| Formula | Space group | System | Method | Remark | Result |
|---|---|---|---|---|---|
| ScAl | Pm-3m | 0.2 at.% excess Al | RPBE + dilute-defect thermodynamics | the same calculation in r2SCAN missed its lab check on diffusion in compounds | effective activation energy for Al vacancy-mediated diffusion at 300 °C (formation + migration) 3.07 eV; effective activation energy for Sc vacancy-mediated diffusion at 300 °C (formation + migration) 1.43 eV; E_a = E_f + E_m for diffusion mediated by Al antisite-vacancy pairs at 300 °C, effective value 1.24 eV; E_a = E_f + E_m for diffusion mediated by Sc antisite-vacancy pairs at 300 °C, effective value 4.58 eV; Q_2V,eff at 300 °C (E_f,2V + E_m,2V) 2.55 eV; effective activation energy for diffusion via the Al interstitial at 300 °C (formation + migration) 3.32 eV |
| amorphous In-Ga-Zn oxide (In:Ga:Zn = 3:1:1) | - | H atom (neighbours Zn at 1.86 Å (which has 4 O), In at 1.97 Å (4 O); nearest O at 2.81 and 2.84 Å) at an O vacancy holding one H (charge +1; as H on metal; the missing O was bonded to 2 In and 2 Zn; nearest metals Zn at 1.8 Å, In at 2.2 Å, Zn at 2.6 Å, In at 3.1 Å and Ga at 3.1 Å) | LAK on r2SCAN geometries | such values missed their lab check, which had only other elements; a learned potential made the glass | ²H quadrupole coupling constant C_Q 0.047 MHz; quadrupole asymmetry parameter η 0.07 |
| O⁻ + Mn(OH) dissociation channel of isolated MnO(OH)⁻ | - | - | ωB97M-V//ωB97X-D3(BJ) | not checked against measurements | dissociation energy (T = 0 K) 4.63 eV |
| quartz (SiO₂) | P3₂21 | Br incorporated on the O sublattice, net charge +1 e | r²SCAN | - | Si Bader charge (one atom, 3.3 Å from the defect center) 3.23 e; Si Bader charge (one atom, 3.6 Å from the defect center) 3.23 e |
| surface reaction Sc(C₂H₅)I₂_ads → ScI₂_ads + C₂H₅_ads at the Al/Sc-terminated (111) surface of Al₃Sc | - | - | RPBE//rev-vdW-DF2 | this method puts whole depositions too far uphill | reaction energy E_rxn, non-interacting separate adsorbates 0.16 eV |
| bare Ru(0001) | - | band of the symmetric Mo-O stretch of O bonded to Mo and Ru (one mode per cell) at the reacting site after the step MoO2Cl2 → MoO2Cl* + Cl*, 1.0 nm² cell | GGA-PBEsol | not checked against measurements; the product may have lower forms | integrated IR absorption intensity per cell, polarised along the surface normal 0.8 km/mol |
| planar-constrained hexagonal h-AlN with 33.3% of the cations replaced by In | - | σ = 0, single SQS configuration, Al₃₂In₁₆N₄₈ | LDA | not checked against measurements | lattice parameter a 3.407 angstrom; c-axis lattice parameter 4.456 angstrom |
| conversion of adsorbed CH₃C(O)NCH and adsorbed oxygen into adsorbed CH₃C(O)NC and adsorbed OH on Rh(111) | - | - | harmonic transition-state theory on optB88-vdW//rev-vdW-DF2 | the same calculation in rev-vdW-DF2 missed its lab check on barriers | base-10 logarithm of the per-site forward rate constant in s⁻¹ at 200 °C and unit coverages -1.2; base-10 logarithm of the per-site forward rate constant in s⁻¹ at 300 °C and unit coverages 1.5; base-10 logarithm of the per-site forward rate constant in s⁻¹ at 400 °C and unit coverages 3.4; 300 °C reverse rate constant per site at unit coverages, log10(k/s⁻¹) -0.3 |
| Al₂O₃ in the amorphous state | - | reaction Al-O + H2S → Al-SH + H-O of one molecule with one Al-O bond, at one 1.77 Å bond picked for a low transition state, with the attacked Al bonded to 4 O, and the leaving O to 3 Al at angles of 91° and 138° to the bond, before the molecule comes | r2SCAN+rVV10 | a learned potential made the glass | q_Bader(attacked Al) 2.49 e; AIM charge on the departing oxygen atom -1.66 e |
| the reaction HCl* + O* → OH* + Cl* on Ni/Si-terminated NiSi(010) (axes b < a < c) | - | - | harmonic transition-state theory on r2SCAN+rVV10//rev-vdW-DF2 | the same calculation in rev-vdW-DF2 missed its lab check on barriers | base-10 logarithm of the per-site forward rate constant in s⁻¹ at 200 °C and unit coverages 11.6; base-10 logarithm of the per-site forward rate constant in s⁻¹ at 300 °C and unit coverages 11.5; base-10 logarithm of the per-site forward rate constant in s⁻¹ at 400 °C and unit coverages 11.5; 300 °C reverse rate constant per site at unit coverages, log10(k/s⁻¹) 1.9 |
| amorphous InGaZnO4 | - | Ga atom (bonded to 5 O; 2.89 Å from the defect) at interstitial H (charge +1; as a hydroxyl; nearest metals Zn at 2.3 Å, Zn at 2.3 Å, Zn at 2.5 Å, In at 2.6 Å and Ga at 2.9 Å) | LAK on r2SCAN geometries | such values missed their lab check; a learned potential made the glass | NQCC C_Q for Ga-71 17.9 MHz |
| N-for-O substitution in amorphous In-Ga oxide with 1 In to every 2 Ga | - | O site originally coordinated by two Ga at 1.84 and 1.88 Å and one In at 2.17 Å | DD-PBE0 | a learned potential made the glass; not checked against measurements, and a related check on crystals missed; a single hole may be bound too weakly; one site in one model; includes a lasting rearrangement of the glass | effective electron correlation energy (U) -0.10 eV |